DFT results

We ran r²SCAN+rVV10 on ZnGe2Cl6 in C2/c and found that its energy above the convex hull is 36 meV/atom, its cohesive energy per atom is 3.04 eV atom⁻¹ and its mass per unit volume is 2.99 g/cm^3.